Computed values

Compound & System & Functional & Result \\
\hline
β-silicon nitride & point defect C_Si, charge +1, Cs symmetry, local vibrational mode: the highest of 2, mainly a stretch of N-C & RPBE at r2SCAN's lattice & harm. freq. 1262 cm⁻¹ \\
Si(001)-(2×1):H surface, apart from the reacting sites & reaction Ge2H5* → GeH* + GeH4(g) (elimination from an adsorbed fragment; the group's GeH3 leaves with one of its own H atoms) at the two atoms of one dimer (Ge-Ge2H5 and Ge-H), 2.36 nm² slab cell & r2SCAN+rVV10 & zero-point vibrational contribution to the energy of reaction to the separated products -0.06 eV \\